Simulation summary

With PET-OMat-S (machine-learned potential), we obtain for TiWN2 (R-3m) (at 6 GPa) a cell volume per atom of 10 Å³/atom.
With LDA, we obtain for ordered Ge0.5Si0.5O2 (Pmn21) a ΔH_f of -2.5 eV atom⁻¹.
With PBE+D3(BJ), we obtain for VSnS3Se (P3m1) (+1.2% shear strain between [11-20] and [1-100]) an average nearest-neighbor distance of 2.483 angstrom, a minimum distance from Se to its nearest neighbors of 2.540 angstrom and a largest Se–ligand distance in the first coordination shell of 2.557 angstrom.
With RPBE, we obtain for Li2TaNbO6 (R3) (+0.75% biaxial strain in the (10-10) plane) a strain energy of 0.587 meV atom⁻¹ and an average in-plane stress (tensile positive) of 1.019 GPa.
Calculations on PtCuAl3 (P-3m1) with SevenNet-l3i5 (machine-learned potential) yield a bulk elastic modulus of 125 GPa.
With WC, we obtain for Pb3C2Ge (P3m1) (+1.5% biaxial strain in the (0001) plane, other dimensions held) a DOS within ~0.2 eV of E_F of 0.244 states/eV per atom.
With SevenNet-0 (machine-learned potential), we obtain for NbRuCoAl (P4mm) (-1% uniaxial strain along [001]) (remark: doubtful: it relaxed to a cell whose proportions differ from the given one's by over 8%) a cell volume per atom of 14 Å³/atom.
With r2SCAN+D3(BJ), we obtain for ordered Ga0.75Al0.25Te0.125Se0.875 (P3m1) (+1% biaxial strain in the (10-10) plane) an average electron effective mass of 0.49 mₑ.
Calculations on CoNiSi4 (R-3m) (+1.5% uniaxial strain along [0001]) with rev-vdW-DF2 yield a cell volume per atom of 13 Å³/atom.
With MACE-MPA-0 (machine-learned potential), we obtain for Ta6HfSiC4 (P-6m2) (remark: without LO-TO splitting) a maximum zone-center phonon frequency (no LO-TO splitting) of 586 cm^-1.
Calculations on ordered YSc0.5In0.5N2 (P2/m) (-0.8% biaxial strain in the (001) plane) with r2SCAN yield a harmonic mean of the directional hole effective masses of 0.473 mₑ.
Calculations on TiMoRu2 (P4/mmm) with PET-MAD-S 1.6 (machine-learned potential) yield a cell volume per atom of 15 Å³/atom.
With PET-MAD-S 1.6+D3(BJ) (machine-learned potential), we obtain for ordered MgCl1.5Br0.5 (P3m1) a Hill shear modulus of 16.00 GPa, a Hill-averaged Young's modulus of 39.49 GPa, an elastic stiffness constant C11 of 76.30 GPa, an elastic stiffness constant C12 of 18.33 GPa, an elastic stiffness constant C13 of 6.99 GPa and an elastic stiffness constant C33 of 30.68 GPa.
With r2SCAN, we obtain for Sr3FeVO7 (I4mm) a maximum local spin moment of 3.840 μB.
Calculations on LiCuB2C2 (P-3m1) with PET-OMat-S (machine-learned potential) yield a ΔH_f of -0.1 eV atom⁻¹.
Calculations on ordered Ta0.5Nb0.5P (P4/mmm) with PET-OMAD-S (machine-learned potential) yield a Hill shear modulus of 56.05 GPa, a Hill-averaged Young's modulus of 153.0 GPa, an elastic stiffness constant C11 of 259.9 GPa, an elastic stiffness constant C12 of 207.6 GPa, an elastic stiffness constant C13 of 95.24 GPa and an elastic stiffness constant C33 of 380.8 GPa.
Calculations on CuAu-ordered Ga0.5Al0.5As with PBE+D3 yield a calculated direct gap E_g,dir of 0.928 eV.
Calculations on Bi2ScAlO6 (P4/mmm) (at 4 GPa) with PBE yield a relative change in volume ΔV/V_0 of -2.295 %.
With PBE+D3(BJ), we obtain for Li4CaN2 (I41/amd) (-2.4% biaxial strain in the (001) plane) a strain energy of 7.725 meV atom⁻¹ and an average in-plane stress (tensile positive) of -4.259 GPa.
Calculations on ordered SrTi0.5Zr0.5O3 (Fm-3m) with MACE-MPA-0 (machine-learned potential) yield a ΔH_f of -3.3 eV atom⁻¹.
Calculations on CaPbAl4Te8 (P422) with PBE yield an average electron effective mass of 0.25 mₑ.
With PBE, we obtain for MnGaGe (P4/nmm) (+1% biaxial strain in the (100) plane) (remark: doubtful) a spin polarization P close to the Fermi level of -3.31 %.
With revPBE, we obtain for rhombohedral BTO (R3m) (+1.5% uniaxial strain along [0001]) an average electron effective mass of 1.09 mₑ. When unstrained BaTiO3 (phase not stated) is measured, the electron mass is 10 m_e (smallest effective mass, slightly oxygen-deficient).
Calculations on FePtNi2 (Pmmm) with LAK yield a DOS within ~0.2 eV of E_F of 0.661 states/eV per atom, a mean magnitude of the group velocity on the Fermi surface of 3.746 10⁵ m/s, a spin polarization P close to the Fermi level of -61.12 % and a maximum local spin moment of 3.255 μB.
Calculations on EuNi3In6 (Pmmn) with PBE+U yield a maximum local spin moment of 6.730 μB.
With PBEsol, we obtain for BaSb2O6 (barium antimonate) (P-31m) (-3.6% biaxial strain in the (11-20) plane, other dimensions held) a calculated energy band gap of 3.3 eV.
Calculations on Sn2OF2 (C2/m) (-0.8% biaxial strain in the (100) plane) with HSE06 (remark: doubtful: the cell may not be fully relaxed) yield a calculated energy band gap of 3.2 eV.
With PBE, we obtain for WGeSi (I4mm) a cell volume per atom of 15 Å³/atom.
With PET-OMat-S (machine-learned potential), we obtain for wurtzite tin carbide (P63mc) a bulk elastic modulus of 120 GPa.
Calculations on InAu2Sb (P-6m2) with SevenNet-0 (machine-learned potential) yield an elastic stiffness constant C11 of 65.63 GPa, an elastic stiffness constant C12 of 65.04 GPa, an elastic stiffness constant C13 of 61.11 GPa, an elastic stiffness constant C33 of 90.81 GPa and an elastic stiffness constant C44 of 7.01 GPa.
With PBE+D3(BJ), we obtain for ordered AlP0.5Sb0.5 (P-4m2) (+3.6% shear strain between [110] and [001]) a lowest Γ-point phonon frequency excluding acoustic modes (imaginary reported as negative) of 91.77 cm^-1.
Calculations on Hf2ZrS3Se3 (P3m1) (+1.5% biaxial strain in the (0001) plane) with LDA yield a calculated direct gap E_g,dir of 0.943 eV.